{"compound": "Cu2MgGeTe4", "space_group": "I-42m", "method": "r2SCAN with spin-orbit coupling", "E_inv (r2SCAN, negative for inverted bands) [eV]": 0.26}